DFT results

Compound, Symmetry, System, expt., Method, Result
tetragonal GaCuPd2(112), I4/mmm, -, -, DFT (r2SCAN), electron work function 4.78 eV
chalcopyrite AISe, I-42d, -, formation enthalpy -241.8 kJ/mol, r²SCANh, ΔEf -0.58 eV/atom
Sc2NiSi6, Cmmm, "(131) surface, no spin", -, DFT (r2SCAN), electron work function 4.24 eV
hexagonal MnSi2 (manganese disilicide), P6_222, -, -, DFT (r2SCAN), bulk modulus K 209 GPa